| Crystal | Symmetry | Case | Theory | Result |
|---|---|---|---|---|
| BaRhPb | Pnma | - | DFT-PBE | density 9.05 g/cm^3; E_hull (compound itself excluded from the hull) 54 meV per atom; cohesive energy (E_coh) 3.86 eV per atom; total density of states (TDOS) at EF 0.80 per eV per atom |
| MgIrSn | F-43m | metal: Mg | DFT-r2SCAN | reduction limit V_red (vs. Mg) 0.29 V; gravimetric magnesium storage capacity in the initial reduction step 160 mAh/g; upper limit of the electrochemical stability window vs. Mg 0.29 V; theoretical Mg capacity of the first oxidation plateau 96 mAh/g |